{"formula": "NaLi2Y3S6", "sg": "C2/m", "xc": "vdW-DF-cx", "direction-averaged hole mass m_h (harmonic mean) [m_e]": 0.895}